Computed values

the reaction Ru(EtCp)(dmpd)(g) + 14 O2(g) → Ru(s) + 14 CO2(g) + 10 H2(g), dmpd: 2,4-dimethylpentadienyl
functional: rev-vdW-DF2
remark: this method missed its lab check, putting depositions too far uphill
electronic reaction energy: -54.27 eV
reaction free energy with each gas at 1 bar (200 °C): -60.60 eV
reaction free energy with each gas at 1 bar (300 °C): -61.62 eV
reaction free energy with each gas at 1 bar (400 °C): -62.68 eV

MoF6(g) + 3/4 Si2H6(g) = Mo(s) + 3/2 SiF4(g) + 9/4 H2(g)
functional: optB88-vdW//rev-vdW-DF2
remark: this method missed its lab check, putting depositions too far uphill
electronic reaction energy: -6.26 eV
reaction free energy with each gas at 1 bar (200 °C): -7.30 eV
reaction free energy with each gas at 1 bar (300 °C): -7.50 eV
reaction free energy with each gas at 1 bar (400 °C): -7.70 eV

reaction PtCl2(CO)2(g) + Si2H6(g) → PtSi(s) + SiCl2(g) + 2 CO(g) + 3 H2(g)
functional: r²SCAN+rVV10//rev-vdW-DF2
remark: this method missed its lab check, putting depositions too far uphill
electronic reaction energy: -0.41 eV
reaction free energy with each gas at 1 bar (200 °C): -3.01 eV
reaction free energy with each gas at 1 bar (300 °C): -3.50 eV
reaction free energy with each gas at 1 bar (400 °C): -3.99 eV

reaction Ni(CH2CHCH2)Cp(g) + 3 SiH2I2(g) → NiSi2(s) + CpH(g) + CH3CHCH2(g) + SiI2(g) + 4 HI(g)
functional: r²SCAN+rVV10//rev-vdW-DF2
remark: this method missed its lab check, putting depositions too far uphill
electronic reaction energy: 1.99 eV
reaction free energy with each gas at 1 bar (200 °C): 0.00 eV
reaction free energy with each gas at 1 bar (300 °C): -0.40 eV
reaction free energy with each gas at 1 bar (400 °C): -0.79 eV

reaction TaCl5(g) + 9 SiH2I2(g) → TaSi2(s) + 9/2 SiI4(g) + 5/2 SiCl2(g) + 9 H2(g)
functional: rev-vdW-DF2
remark: this method missed its lab check, putting depositions too far uphill
electronic reaction energy: 1.70 eV
reaction free energy with each gas at 1 bar (200 °C): -1.34 eV
reaction free energy with each gas at 1 bar (300 °C): -1.89 eV
reaction free energy with each gas at 1 bar (400 °C): -2.46 eV

reaction Ru(Me-amd)2(CO)2(g) + SiCl4(g) → RuSi(s) + 2 CH3NCCH2(g) + 1/4 C2H4(g) + 3/2 HCN(g) + 2 CO(g) + 4 HCl(g) + 1/2 NH3(g), Me-amd: N,N'-dimethylacetamidinate
functional: RPBE//rev-vdW-DF2
remark: this method missed its lab check, putting depositions too far uphill
electronic reaction energy: 7.88 eV
reaction free energy with each gas at 1 bar (200 °C): 1.10 eV
reaction free energy with each gas at 1 bar (300 °C): -0.13 eV
reaction free energy with each gas at 1 bar (400 °C): -1.36 eV

the reaction RhH(PF3)4(g) + AlI3(g) + H2(g) → RhAl(s) + 4 PF3(g) + 3 HI(g)
functional: RPBE//rev-vdW-DF2
remark: this method missed its lab check, putting depositions too far uphill
electronic reaction energy: 2.10 eV
reaction free energy with each gas at 1 bar (200 °C): -1.09 eV
reaction free energy with each gas at 1 bar (300 °C): -1.68 eV
reaction free energy with each gas at 1 bar (400 °C): -2.26 eV

TiBr4(g) + 4 SiH4(g) → TiSi2(s) + 2 SiBr2(g) + 8 H2(g)
functional: RPBE//rev-vdW-DF2
remark: this method missed its lab check, putting depositions too far uphill
electronic reaction energy: 2.92 eV
reaction free energy with each gas at 1 bar (200 °C): -0.16 eV
reaction free energy with each gas at 1 bar (300 °C): -0.73 eV
reaction free energy with each gas at 1 bar (400 °C): -1.32 eV

reaction RhCl(PF3)2(g) + 1/4 CH3OH(g) + 1/8 O2(g) → Rh(s) + 2 PF3(g) + 1/4 CO2(g) + HCl(g)
functional: optB88-vdW//rev-vdW-DF2
remark: this method missed its lab check, putting depositions too far uphill
electronic reaction energy: -0.48 eV
reaction free energy with each gas at 1 bar (200 °C): -1.90 eV
reaction free energy with each gas at 1 bar (300 °C): -2.16 eV
reaction free energy with each gas at 1 bar (400 °C): -2.41 eV

reaction Ti(CH3CH(CH3)O)4(g) + 6 Al(CH3)2Cl(g) → Al3Ti(s) + 3 Al(CH3)Cl2(g) + 4 CH3CHCH2(g) + 4 CO(g) + 8 H2(g) + 5 CH3(g)
functional: optB88-vdW//rev-vdW-DF2
remark: this method missed its lab check, putting depositions too far uphill
electronic reaction energy: 23.47 eV
reaction free energy with each gas at 1 bar (200 °C): 10.40 eV
reaction free energy with each gas at 1 bar (300 °C): 8.18 eV
reaction free energy with each gas at 1 bar (400 °C): 5.96 eV

the reaction Al(C2H5)3(g) + Ni(CO)4(g) → NiAl(s) + 3 C2H4(g) + 4 CO(g) + 3/2 H2(g)
functional: r²SCAN+rVV10//rev-vdW-DF2
remark: this method missed its lab check, putting depositions too far uphill
electronic reaction energy: 4.59 eV
reaction free energy with each gas at 1 bar (200 °C): -0.10 eV
reaction free energy with each gas at 1 bar (300 °C): -0.95 eV
reaction free energy with each gas at 1 bar (400 °C): -1.79 eV

the reaction 2 Ru(Me-amd)2(CO)2(g) + 3 SiH2I2(g) → Ru2Si3(s) + 4 CH3NCCH2(g) + 4 HCN(g) + 4 CO(g) + 9 H2(g) + 3 I2(g), Me-amd: N,N'-dimethylacetamidinate
functional: rev-vdW-DF2
remark: this method missed its lab check, putting depositions too far uphill
electronic reaction energy: 18.43 eV
reaction free energy with each gas at 1 bar (200 °C): 3.69 eV
reaction free energy with each gas at 1 bar (300 °C): 1.11 eV
reaction free energy with each gas at 1 bar (400 °C): -1.49 eV